Simulation summary

r²SCAN predicts that Be on Al's site next to Si on Al's site in wurtzite AlN [P63mc] (remark: at or just beyond a band edge in HSE06) has a (0/2−) charge transition level above the VBM of 5.37 eV. r²SCAN with HSE06 band edges gives O on As's site in BeZnSn2As4 [I-4] (remark: further charges may be stable) a (1+/1−) charge transition level above the VBM of 0.33 eV and a (1+/1−) charge transition level below the CBM of 0.82 eV.